First-principles data

[r²SCAN with HSE06 band edges] monoclinic ZrO2 [P21/c], interstitial Au, in the growth that favours it most, with chemical potentials relative to the elements of 0 eV for Au (remark: a lower state may be missing; an unsure finite-size correction; not checked against measurements): formation energy at the VBM for charge state +3 = -1.81 eV
[r²SCAN+rVV10 with HSE06 band edges] hexagonal CdS, As_{S} center, under the most favourable growth conditions for the dopant, Δμ_As = -0.1 eV and Δμ_S = -1.38 eV relative to the elemental phases (remark: the defect may not keep this charge in a larger cell; an unsure finite-size correction; not checked against measurements): formation energy at the VBM for charge state +4 = 0.62 eV
[r²SCAN with HSE06 band edges + a polaron self-interaction correction] Si2CN4 [Aea2], As on Si's site, with chemical potentials relative to the elements of 0 eV for As and -2.98 eV for Si (remark: the host itself is unstable; the chemical potentials are unsure; not checked against measurements): formation energy at the VBM for charge state 0 = 2.39 eV
[HSE06] B-Nb2O5, Mo_{Nb} center, using elemental reference phases for the atomic chemical potentials (remark: a hybrid suits this metal reservoir poorly; not checked against measurements): formation energy at the VBM for charge state -3 = 14.35 eV
[r²SCAN with HSE06 band edges] 4H-SiC, Ni_{Si} center, site 2b, first shell 4 × C at 1.89 Å on average, in the dopant's best-case growth limit, with Ni at -0.49 eV and Si at -0.59 eV versus their elemental reference phases (remark: not checked against measurements): formation energy at the VBM for charge state +2 = 3.12 eV, formation energy at the VBM for charge state +1 = 3.47 eV, formation energy at the VBM for charge state 0 = 4.28 eV, formation energy at the VBM for charge state -1 = 5.55 eV, formation energy at the VBM for charge state -2 = 8.19 eV, defect formation energy with E_F halfway between the VBM and CBM = 3.98 eV
[r²SCAN with HSE06 band edges] YAG (Y3Al5O12) [Ia-3d], Na on Y's site, in the growth that favours it most, with chemical potentials relative to the elements of -2.44 eV for Na and -8.43 eV for Y (remark: not checked against measurements): formation energy at the VBM for charge state -2 = 6.87 eV, defect formation energy with E_F halfway between the VBM and CBM = 0.62 eV
[r²SCAN with HSE06 band edges] α-Si3N4, Au_{Si} center, 6c site, 4 N neighbors, mean distance 1.74 Å, chemical potentials giving the lowest formation energy: Δμ(Au) = 0 eV, Δμ(Si) = -1.6 eV (elemental references) (remark: not checked against measurements): formation energy at the VBM for charge state +2 = 7.50 eV, formation energy at the VBM for charge state +1 = 7.70 eV, formation energy at the VBM for charge state 0 = 8.64 eV, formation energy at the VBM for charge state -1 = 10.66 eV, formation energy at the VBM for charge state -2 = 13.53 eV, defect formation energy with E_F halfway between the VBM and CBM = 7.39 eV
[r²SCAN with HSE06 band edges] zinc-blende BP, N_{i} center, under the most favourable growth conditions for the dopant, Δμ_N = -1.78 eV relative to the elemental phase (remark: a lower state may be missing; not checked against measurements): formation energy at the VBM for charge state +1 = 4.45 eV, formation energy at the VBM for charge state 0 = 5.77 eV, formation energy at the VBM for charge state -1 = 6.82 eV, defect formation energy with E_F halfway between the VBM and CBM = 5.43 eV
[r²SCAN with HSE06 band edges + a hydrogenic model with r²SCAN's band mass] tetragonal TiBaO3 [P4mm, No. 99], Hf_{Ba} center, under the most favourable growth conditions for the dopant, Δμ_Hf = -2.57 eV and Δμ_Ba = -2.29 eV relative to the elemental phases (remark: the perfect host is probably unstable at 0 K; not checked against measurements): formation energy at the VBM for charge state +1 = -1.30 eV, formation energy at the VBM for charge state 0 = 2.00 eV
[r²SCAN with HSE06 band edges] HfO2 [Pca21], interstitial Ar, in the growth that favours it most, with chemical potentials relative to the elements of 0 eV for Ar (remark: a lower state may be missing; the guest may have taken a host atom's site; not checked against measurements): formation energy at the VBM for charge state +3 = 3.74 eV, formation energy at the VBM for charge state +2 = 4.29 eV
[r²SCAN with HSE06 band edges + a polaron self-interaction correction] AlN, K_{Al} center, under the most favourable growth conditions for the dopant, Δμ_K = 0 eV and Δμ_Al = -2.23 eV relative to the elemental phases (remark: not converged with the cell's size; not checked against measurements): formation energy at the VBM for charge state -1 = 8.87 eV
[r²SCAN with HSE06 band edges] B-Ta2O5 [C2/c, No. 15], S_{O} center, 4e site, 2 × Ta at avg. 1.91 Å, most favorable growth limit for this defect, Δμ(S) = -0.18 eV, Δμ(O) = -3.04 eV vs. the elements (remark: not checked against measurements): formation energy at the VBM for charge state +4 = -6.47 eV, formation energy at the VBM for charge state +3 = -4.19 eV, formation energy at the VBM for charge state +2 = -2.76 eV, formation energy at the VBM for charge state +1 = -0.65 eV, formation energy at the VBM for charge state 0 = 1.27 eV, defect formation energy with E_F halfway between the VBM and CBM = 1.27 eV
[r²SCAN with HSE06 band edges] ZrHfO4 [Cmmm, No. 65], B_{O} center, 4j site coordinated to 2 Hf and 1 Zr atoms, average bond length 2.10 Å, growth conditions giving the lowest formation energy, with B and O chemical potentials of -0.18 and -4.2 eV referenced to the elemental phases (remark: an unsure finite-size correction; the host itself is unstable; the chemical potentials are unsure; not checked against measurements): formation energy at the VBM for charge state +5 = -12.85 eV, defect formation energy with E_F halfway between the VBM and CBM = 0.39 eV
[r²SCAN+rVV10 with HSE06 band edges] rhombohedral Bi2Te3 [R-3m], interstitial Al, in the growth that favours it most, with chemical potentials relative to the elements of -0.74 eV for Al (remark: a lower state may be missing; not checked against measurements): formation energy at the VBM for charge state +3 = -0.55 eV, formation energy at the VBM for charge state +1 = 0.57 eV, defect formation energy with E_F halfway between the VBM and CBM = 0.72 eV
[r²SCAN+rVV10 with HSE06 band edges] h-BN [P63/mmc], Sc on B's site, in the growth that favours it most, with chemical potentials relative to the elements of -2.06 eV for Sc and -0.35 eV for B (remark: not converged with the cell's size; not checked against measurements): formation energy at the VBM for charge state 0 = 4.16 eV, formation energy at the VBM for charge state -1 = 9.13 eV, formation energy at the VBM for charge state -2 = 15.00 eV, defect formation energy with E_F halfway between the VBM and CBM = 4.16 eV
[r²SCAN+rVV10 with HSE06 band edges] As2Se3 [C2/m, No. 12], Si_{As} center, Wyckoff 4i, first shell of 6 Se, mean neighbour distance 2.68 Å, at the chemical-potential limit most favourable to the defect (Si: -1.1 eV, As: 0 eV, zero = pure element) (remark: not checked against measurements): formation energy at the VBM for charge state +1 = 0.14 eV, defect formation energy with E_F halfway between the VBM and CBM = 0.67 eV
[r²SCAN+rVV10 with HSE06 band edges] ZnTe [F-43m], interstitial Cu, in the growth that favours it most, with chemical potentials relative to the elements of 0 eV for Cu (remark: a lower state may be missing; the guest may have taken a host atom's site; not checked against measurements): formation energy at the VBM for charge state -1 = 4.04 eV
[r²SCAN with HSE06 band edges] GeSi3 [P-4m2, No. 115], Hf_{Ge} center, alloy with ordered site occupancies, growth conditions best suited to forming the defect, μ_Hf − μ_Hf(elemental) = -1.72 eV, μ_Ge − μ_Ge(elemental) = 0 eV (remark: not checked against measurements): formation energy at the VBM for charge state +1 = 4.36 eV, formation energy at the VBM for charge state 0 = 4.09 eV, defect formation energy with E_F halfway between the VBM and CBM = 4.09 eV
[r²SCAN with HSE06 band edges] Si, Pb_{Si} center, under the most favourable growth conditions for the dopant, Δμ_Pb = 0 eV and Δμ_Si = 0 eV relative to the elemental phases (remark: not checked against measurements): formation energy at the VBM for charge state 0 = 1.40 eV, defect formation energy with E_F halfway between the VBM and CBM = 1.40 eV
[r²SCAN with HSE06 band edges] Dy2O3 [Ia-3, No. 206], Cl_{i} center, under the most favourable growth conditions for the dopant, Δμ_Cl = -1.25 eV relative to the elemental phase (remark: a lower state may be missing; the guest may have taken a host atom's site; the guest's 4f shell is frozen; not checked against measurements): formation energy at the VBM for charge state 0 = 4.10 eV, formation energy at the VBM for charge state -1 = 5.69 eV, defect formation energy with E_F halfway between the VBM and CBM = 2.97 eV
[r²SCAN+rVV10 with HSE06 band edges + a hydrogenic model with r²SCAN's band mass] GaSb, Ge_{Sb} center, under the most favourable growth conditions for the dopant, Δμ_Ge = 0 eV and Δμ_Sb = -0.42 eV relative to the elemental phases (remark: an unsure finite-size correction; not checked against measurements): formation energy at the VBM for charge state 0 = 0.35 eV
[r²SCAN with HSE06 band edges] ceria (CeO2) [Fm-3m, No. 225], P_{Ce} center, under the most favourable growth conditions for the dopant, Δμ_P = -1.75 eV and Δμ_Ce = -4.6 eV relative to the elemental phases (remark: not checked against measurements): formation energy at the VBM for charge state +1 = 0.40 eV, defect formation energy with E_F halfway between the VBM and CBM = 2.21 eV
[r²SCAN with HSE06 band edges] cubic Sc2O3 [Ia-3, No. 206], As_{O} center, under the most favourable growth conditions for the dopant, Δμ_As = 0 eV and Δμ_O = -4.31 eV relative to the elemental phases (remark: not checked against measurements): formation energy at the VBM for charge state +3 = -4.07 eV, formation energy at the VBM for charge state +2 = -0.76 eV, formation energy at the VBM for charge state +1 = 1.11 eV, formation energy at the VBM for charge state 0 = 4.61 eV, formation energy at the VBM for charge state -1 = 8.09 eV, defect formation energy with E_F halfway between the VBM and CBM = 3.96 eV
[r²SCAN+rVV10 with HSE06 band edges] 2H-MoS2 [P63/mmc], Pd on Mo's site, in the growth that favours it most, with chemical potentials relative to the elements of -0.85 eV for Pd and -2.79 eV for Mo (remark: the defect may not keep this charge in a larger cell; not checked against measurements): formation energy at the VBM for charge state -3 = 7.22 eV